DFT results

## hafnia (HfO₂) (P4₂/nmc, tetragonal), biaxially strained by +3% in the (110) plane, cell otherwise fixed
HSE06@PBE results
calculated E_g: 6.44 eV
observed: unstrained HfO2 (phase not stated): band gap 5.5 eV (approximate)